Calculated properties

a-InGaZnO (In:Ga:Zn = 1:2:1), O atom (bonded to 1 In, 1 Ga and 1 Zn; 4.00 Å from the defect) at interstitial H (charge +1; as a hydroxyl; nearest metals Zn at 2.2 Å, Zn at 2.6 Å, Ga at 2.7 Å, Ga at 2.8 Å and In at 2.9 Å) / HSE06 on r2SCAN geometries (remark: such values missed their lab check; a learned potential made the glass) / quadrupole coupling C_Q of ¹⁷O 3.32 MHz
interfacial As dangling bond backed by three Ga, with H added, in HfO$_{2}$/GaAs(110), in GaAs, 1.1 Å from interface 2 (lower (110) face of GaAs, against HfO$_{2}$) / HSE06 (remark: one site in one model; a lower structure may be missing; not checked against measurements) / binding energy (positive if bound) relative to interstitial H 6.4 Å into the GaAs (Fermi level at the VBM of GaAs) 1.56 eV / binding energy (positive if bound) relative to interstitial H 6.4 Å into the GaAs (Fermi level at mid-gap of GaAs) 1.68 eV / binding energy (positive if bound) relative to interstitial H 6.4 Å into the GaAs (Fermi level at the CBM of GaAs) 0.68 eV
α-cristobalite SiO2(101) with 4.9 single silanols per nm², C atom (in C5HCuF6O2; bonded to O and 2 C; one of 2 alike) of the adsorbed product of the step O-H* + Cu(hfac)2 → O-Cu(hfac)* + Hhfac, coverage 0.61 per nm² / HSE06 ΔSCF on r2SCAN+rVV10 geometries (remark: its lab check passed, but had no case like this; the product may have lower forms; less sure, as electrons probably drifted into a level that the hole pulls down) / core-level C 1s binding energy (from the vacuum level of the adsorbate-free surface, calibrated to one measured line) 294.17 eV
aqueous ligand-exchange step [TaO(OH)$_{4}$(H$_{2}$O)]⁻ + C$_{2}$H$_{6}$O$_{2}$ = [Ta(C$_{2}$H$_{4}$O$_{2}$)(OH)$_{4}$]⁻ + 2 H$_{2}$O, ligand, in any protonation state: ethylene glycol / ωB97M-V/SMD//B3LYP-D4 with 12 explicit outer waters plus a DLPNO-CCSD(T) correction found without them (remark: not checked against measurements, and ωB97M-V/SMD's mean absolute error on binding constants is 2.5 log units) / log10 of the equilibrium constant at 25 °C 2.6
NMe3 adsorbed on bare monoclinic HfO2(-111), molecular adsorption, coverage 0.76 nm⁻² / ωB97M-V//r2SCAN+rVV10 / adsorption energy (negative if bound) -1.60 eV
beta-silicon nitride (space group P6$_{3}$/m), titanium-on-silicon substitution paired with a silicon-on-nitrogen antisite defect, charge +2, spin 3/2, on the N site with 3 Si at a mean 1.74 Å, about Cs symmetry, nucleus: Si with 3 N at 1.73 to 1.76 Å, 2.56 Å from the atom with the most spin, mean of 2 alike / PBEsol on HSE06 geometries (remark: the ground state is unsure; the isotropic part lacks core polarization) / isotropic ²⁹Si hyperfine coupling a -53.3 MHz / axial ²⁹Si hyperfine coupling b (A∥ = a + 2b) -5.10 MHz
Mn substituting for Cu at the coincidence interface of Al-terminated θ-CuAl2(001) with Ti(0001), substituting for Cu 2.2 Å from the interface plane, one solute atom per 1.08 nm², matched at 3:15 surface cells, rotated by 15°, Ti strained by 0.1% and -3.6% / r2SCAN (remark: not checked against measurements; an idealized interface, with no sites tried inside the Ti; the partner has distorted; the host has moments that may be an artifact; the interface was relaxed in a higher electronic state) / segregation energy from a substitutional site in bulk CuAl2 (negative if bound) 0.06 eV
MFM capacitor at V = 0 (film: Pca21 Hf$_{0.5}$Zr$_{0.5}$O$_{2}$ (001), both electrodes: TiN (111) with Ti termination), 8 cation planes thick, ordered alloy, rock-salt TiN strained to fit the film, single domain, polarization counted from cubic fluorite, with Sn in place of all the outermost cations at its top interface, polarized away from the top interface, at the interface that the polarization points toward / r2SCAN+rVV10 (remark: not checked against measurements; an interface reacted; the film became distorted at an interface; the film reconstructed here) / areal density of contacts from the film's O to the electrode's Ti 22.7 per nm² / shortest length of contacts from the film's O to the electrode's Ti 2.08 Å / mean length of contacts from the film's O to the electrode's Ti 2.18 Å / areal density of contacts from the film's Hf to the electrode's Ti 11.4 per nm² / shortest length of contacts from the film's Hf to the electrode's Ti 2.88 Å / mean length of contacts from the film's Hf to the electrode's Ti 3.22 Å
N on O's site near the interface of amorphous HfO2 on amorphous InGa3Zn2O8, 5.5 Å into the amorphous HfO2 from interface 1, at a site bonded to 4 Hf / TASK (remark: one site in one model; includes a wider rearrangement of the stack; the same calculation in HSE06 missed its lab check) / effective correlation energy U (charge +2) 0.58 eV / effective correlation energy U (charge +1) -0.70 eV / effective correlation energy U (charge 0) 0.20 eV
(2×2)-O/Ir(111), 0.25 ML in fcc hollow sites, band of the twist of CH2 bonded to C and Ir (mixed with the twist of CH2 bonded to two C; wag of CH2 bonded to C and Ir; one mode per cell) at the reacting site after the step Ru(EtCp)2 → C14H17Ru* + H* (Ru(EtCp)2 dissociates at a C-H bond of an ethyl's CH3), cell area 1.0 nm² / PBEsol (remark: not checked against measurements; the product may have lower forms) / infrared intensity (per cell, field normal to the surface) 0.4 km/mol
diamond cubic silicon (space group Fd-3m), silicon interstitial paired with substitutional bismuth, N↑ − N↓ equivalent to 0 μB at q = +1 and 1 μB at q = 0, higher-lying local minimum at q = 0 / DD-r2SCAN / mass-weighted displacement ΔQ between the charge states (+1/0) 1.37 amu^½ Å / largest displacement of an atom between the charge states (+1/0) 0.10 Å
AlI$_{3}$* dissociation to AlI$_{2}$* and I* on the Al/Ir-terminated IrAl(110) surface at a preadsorbed Cl coverage of 7.8 nm⁻², surface cell area 1.02 nm² / optB88-vdW//rev-vdW-DF2 (remark: the same calculation in rev-vdW-DF2 missed its lab check on clean surfaces' barriers; the barrier may be too high, as the path starts above the reactants' lowest state; the saddle is mainly another motion than the bond's breaking; it binds differently on the clean surface) / energy of the transition state less that on the clean surface, both relative to the gas 2.91 eV
the aqueous cleavage of the Hf-O bond of Hf(OH)2F-OHf(OH)3 (a cluster model of HfO2) by H2O2 (keeping its O-O bond), 3 further explicit waters, etchant at 1 mol/L, a path on which the metal first binds the new group / ωB97M-V/SMD//B3LYP-D4 (remark: this method missed its lab check; includes the metal's uptake of water; the metal may hold too few waters; forms with a further bridge, which can be much lower, were left out) / electronic energy of the reactant complex relative to the separated reactants -165.8 kJ/mol / electronic energy of the first transition state relative to the separated reactants (Hf-O forms) -159.5 kJ/mol / electronic energy of the first intermediate relative to the separated reactants (with the bond whole and a new group other than water on the metal) -172.0 kJ/mol / electronic energy of the second transition state relative to the separated reactants (H transfer) -172.6 kJ/mol / electronic energy of the third transition state relative to the separated reactants (H transfer) -173.0 kJ/mol
a-InGaZnO (In:Ga:Zn = 2:3:1), Zn atom (bonded to 4 O; 3.63 Å from the defect) at interstitial H (charge -1; as H on metal; nearest metals Ga at 1.7 Å, Zn at 1.7 Å, Ga at 2.5 Å, In at 3.5 Å and In at 3.6 Å) / r2SCAN (remark: such values missed their lab check; a learned potential made the glass; usually not the lowest form at this charge; includes a lasting rearrangement of the glass) / quadrupole coupling C_Q of ⁶⁷Zn -21.0 MHz / field-gradient asymmetry η 0.42
ScF3(100) at its fivefold site, ligand transfer F* + HBr → Br* + HF, which hands Br to a top Sc atom (originally bonded to 5 F), 1.62 nm² cell / RPBE//r2SCAN+rVV10 (remark: r2SCAN+rVV10 missed its lab check on barriers; a higher saddle may lie on the way; a lower path may exist; the saddle covers only a later part of the step; the saddle covers only part of the step; the saddle may be that of another motion) / reverse barrier (from the adsorbed products) 0.01 eV
monoclinic ZrO2 (space group P21/c), Ag on Zr's site, net spin 1 μB at charge -2 and 0 μB at charge -3 / HISS (remark: such values missed their lab check) / relaxation energy (charge -2, from the geometry of charge -3) 1.24 eV / Huang Rhys factor (charge -2, from the geometry of charge -3) 48 / effective phonon energy (charge -2, along the -2/-3 configuration coordinate) 21 meV / relaxation energy (charge -3, from the geometry of charge -2) 1.39 eV / Huang Rhys factor (charge -3, from the geometry of charge -2) 58 / effective phonon energy (charge -3, along the -2/-3 configuration coordinate) 21 meV
gas-phase reaction Cu[MeC(NMe)2] + OH → Cu(CH$_{3}$NC(CH$_{2}$)NCH$_{3}$) + H$_{2}$O, Me-amd: N,N'-dimethylacetamidinate / r2SCAN-D4//ωB97X-D3(BJ) (remark: the same calculation in ωB97M-V missed its lab check on activation energies; the saddle lies below the separated products) / activation enthalpy at 298 K (from separated reactants, doublet path) -116.3 kJ/mol
the reaction MoBr4* → MoBr3* + Br* on Si-terminated tetragonal MoSi2(112) precovered with 16.9 Si per nm², 1.24 nm² cell / optB88-vdW//rev-vdW-DF2 (remark: the same calculation in rev-vdW-DF2 missed its lab check on clean surfaces' barriers; the surface itself rearranges; the layer rearranges into a lower form than its reference; an adsorbed state may be short-lived; the layer has a lower arrangement that the search missed; the saddle has no imaginary mode on a rigid slab; counts from the reactant's rearranged layer) / activation barrier from the adsorbed reactant 0.17 eV
reaction Ru(C2H5)Cp(CO)2* → Ru(C2H5)Cp(CO)* + CO* on Ru(0001) precovered with 10.1 O per nm², surface cell area 1.59 nm² / RPBE//rev-vdW-DF2 (remark: the reactant is unbound in this method, so this means little) / activation barrier from the adsorbed reactant 0.15 eV
amorphous Ga-Zn-O with Ga:Zn = 2:1, O atom (bonded to 2 Ga and 2 Zn; 2.54 Å from the defect) at an O vacancy (charge 0; the missing O was bonded to 2 Ga and 1 Zn; nearest metals Ga at 1.7 Å, Zn at 1.7 Å, Ga at 2.4 Å, Ga at 3.2 Å and Ga at 3.5 Å) / r2SCAN (remark: not checked against measurements; a learned potential made the glass; with the core hole its sign may differ) / initial-state O 1s binding-energy shift (relative to its element's mean in the defect-free film) 0.80 eV / initial-state O 1s binding-energy shift (relative to the same atom without the defect) 0.29 eV
a-InGaZnO (In:Ga:Zn = 5:1:6), H atom (of a hydroxyl; nearest O at 0.973 and 2.23 Å; its O has In at 2.17 Å (which has 5 O), Zn at 2.25 Å (5 O), In at 2.37 Å (5 O)) at an O vacancy holding two H (charge +2; as one H on metal and a hydroxyl; the missing O was bonded to 1 In and 2 Zn; nearest metals Zn at 1.9 Å, Zn at 2.0 Å, In at 2.2 Å, Zn at 2.7 Å and Zn at 3.1 Å) / LAK on r2SCAN geometries (remark: such values missed their lab check, which had only other elements; a learned potential made the glass) / quadrupole coupling C_Q of ²H 0.277 MHz / field-gradient asymmetry η 0.06
rearranged form of amorphous Al2O3 with OH, then modified (added HF: 5.4 per nm²), recoil ejection of H2O from the surface, kick along the outward normal to the group H2O as a whole, which has no covalent bonds to the surface and whose O lies 0.96 Å below the highest atom, 1.11 nm² cell at 0 K, one trajectory after a recoil of 1.136 eV / r2SCAN molecular dynamics (remark: may be off, as the trajectory didn't conserve energy well; a learned potential made the glass) / rise of the H2O (at 155.8 fs) 3.52 Å
amorphous Ga-Zn oxide (Ga:Zn = 1:5), Zn atom (neighbours O at 1.90, 1.92 and 1.92 Å; nearest metal Zn at 3.12 Å; 2.57 Å from the defect) at an O vacancy (charge +2; the missing O was bonded to 1 Ga and 3 Zn; nearest metals Zn at 2.0 Å, Zn at 2.4 Å, Zn at 2.6 Å, Ga at 2.6 Å and Zn at 3.0 Å) / r2SCAN ΔSCF (remark: not checked against measurements; a learned potential made the glass; without the cell's charged background, about 0.2 eV higher per unit of positive charge) / core-level Zn 2p binding-energy shift (relative to its element's mean in the defect-free film) 0.74 eV
zinc blende cadmium telluride, tellurium vacancy paired with a phosphorus-on-tellurium substitution, charge +1, atom: Te with 4 Cd at 2.76 to 2.88 Å, 4.7 Å from the defect / r2SCAN ΔSCF (remark: such values missed their lab check, which had only other elements) / core-level Te 3d binding-energy shift (relative to the perfect crystal) 0.42 eV / initial-state part of the Te 3d shift (relative to the perfect crystal) 0.41 eV / final-state (screening) part of the Te 3d shift (relative to the perfect crystal) 0.01 eV
amorphous In-Ga-O with In:Ga = 1:2, O atom (bonded to 1 In and 2 Ga; 2.97 Å from the defect) at an O vacancy (charge 0; the missing O was bonded to 2 In and 1 Ga; nearest metals In at 1.6 Å, Ga at 1.8 Å, In at 2.7 Å, Ga at 3.0 Å and Ga at 3.3 Å) / r2SCAN (remark: not checked against measurements; a learned potential made the glass; with the core hole its sign may differ) / initial-state O 1s binding-energy shift (relative to its element's mean in the defect-free film) 0.30 eV / initial-state O 1s binding-energy shift (relative to the same atom without the defect) 0.11 eV
hexagonal lanthanum oxide (space group P-3m1), oxygen interstitial paired with a zirconium-on-lanthanum substitution, charge 0, spin 1/2, about Cs symmetry, nucleus: O with 1 O at 2.12 Å and 5 La at 2.42 to 2.99 Å, with the most spin / HSE06 (remark: this charge is never the stable one) / net p spin on the atom (in its PAW sphere) 0.422 electrons
β-gallium oxide (space group C2/m), titanium-on-gallium substitution paired with a germanium-on-gallium substitution, charge +1, spin 1/2, on the Ga site with 4 O at a mean 1.84 Å and the Ga site with 6 O at a mean 2.00 Å, about C1 symmetry, nucleus: Ge with 4 O at 1.75 to 1.77 Å, part of the defect, 3.34 Å from the atom with the most spin / HSE06 (remark: rough, as it's sensitive to the k-mesh; the isotropic part lacks core polarization) / isotropic ⁷³Ge hyperfine coupling a -9.64 MHz / axial ⁷³Ge hyperfine coupling b (A∥ = a + 2b) -0.26 MHz
a-TiSi$_{2}$O$_{6}$, reaction Si-O + NH3 → Si-NH2 + H-O of one molecule with one Si-O bond, FS, typical bond of 1.6 Å, Si bonded to 4 O, leaving O to 1 Si and 2 Ti at 100° and 151° to it / r2SCAN+rVV10 (remark: a learned potential made the glass; other bonds change too; the attacked bond doesn't fully break) / distance from the attacked Si to the leaving O 1.87 Å / distance from the attacked Si to the molecule's N 1.81 Å / distance from the molecule's N to the transferred H 2.30 Å / distance from the leaving O to the transferred H 0.98 Å
vacuum-separated Hf$_{0.5}$Zr$_{0.5}$O$_{2}$ (111) slab containing 6 cation planes and constructed from the non-centrosymmetric orthorhombic structure (space group Pca2_1), polar axis c, Hf and Zr in alternate planes, with 1 × (OH⁻ added on the positive face and H⁺ added on the negative face), doped with 2 Y for Hf and 1 O vacancy per 45 Å² cell, dopants in the outermost cation layer at the polarization's negative face / PBEsol on r2SCAN+rVV10 geometries (remark: not checked against measurements; includes a lasting rearrangement of the host; sensitive to the arrangement of H) / change on doping in the vacuum-level step (polarization's positive face minus polarization's negative face) 0.86 eV
an O vacancy with added Cl near the interface of SiO2 on Si0.75Ge0.25(001) strained to Si, 0.3 Å into the Si0.75Ge0.25 from interface 1 / HISS (remark: one site in one model; the same calculation in HSE06 missed its lab check) / transition level above valence band of Si0.75Ge0.25 (+1/-1) 1.14 eV
fluorine interstitial defect in a-In-Zn-O, In/Zn = 1/3, fluorine incorporated as fluoride, bridging two zinc atoms at 2.03 and 2.05 Å, defect charge -1 / r2SCAN (remark: a learned potential made the glass) / highest harmonic wavenumber of the defect's atoms, with the host held 342 cm-1 / Bader charge of that F -0.80 e
amorphous In-Ga oxide (In:Ga = 3:1), In atom (bonded to 5 O; 2.57 Å from the defect) at an O vacancy (charge +2; the missing O was bonded to 3 In; nearest metals In at 2.5 Å, In at 2.6 Å, In at 2.9 Å, Ga at 3.1 Å and In at 3.2 Å) / LAK on r2SCAN geometries (remark: such values missed their lab check, which had only other elements; a learned potential made the glass; includes a lasting rearrangement of the glass) / quadrupole coupling C_Q of ¹¹⁵In 116 MHz